BEEF-vdW on rescaled rev-vdW-DF2 geometries predicts that one Ir atom replacing one Si atom 2.7 Å under the Si-terminated (011) face of IrSi (crystal axes b, a, c in order of increasing length) (remark: the same calculation in rev-vdW-DF2 missed its lab check on pure metals; a whole plane shifted sideways, so it may depend on the slab's size; reference state: a whole plane shifted sideways, so it may depend on the slab's size) has a segregation energy relative to the equivalent site 4.5 Å below the surface (negative if this site is favored) of 0.30 eV.